MACE-MPA-0 (machine-learned potential) run on CN2Ti2V (P3m1), Vac_{N}^{0} center (next to 3 Ti and 3 V), 24-atom host supercell, chemical potentials taken from the elemental phases finished: defect formation enthalpy ΔHf = 2.05 eV
DFT-PBEsol run on ordered Mg0.25Zn0.75S (P3m1), V_{Zn}^{0} center (site 1 of 3), 32-atom host supercell, chemical potentials taken from the elemental phases finished: defect formation enthalpy ΔHf = 4.25 eV